MACE-MPA-0 (machine-learned potential) predicts that Sn2ZrTiO6 (No. 25) has a lowest optical-branch frequency at the BZ center (negative for an imaginary mode) of 31.65 cm-1.